DFT results

| compound | case | method | remark | initial-state contribution to the O 1s binding energy shift from the average over O atoms in the defect-free film [eV] | change in the atom's initial-state O 1s binding energy on introducing the defect [eV] |
|---|---|---|---|---|---|
| amorphous In-Ga-Zn-O (In:Ga:Zn = 4:1:1) | O atom (bonded to 2 In and 2 Zn; to 2 In and 1 Zn without the defect; 3.82 Å from the defect) at interstitial H (charge -1; as a hydroxyl; nearest metals Zn at 2.5 Å, In at 2.8 Å, In at 2.8 Å, Ga at 3.0 Å and Ga at 3.1 Å) | r²SCAN | not checked against measurements; a learned potential made the glass; it may ionize in a larger cell; metals trap two of the electrons, and in HSE06 such forms are almost never as stable as charge +1; without the cell's charged background, about 0.2 eV higher per unit of positive charge; with the core hole its sign may differ | -0.39 | 0.58 |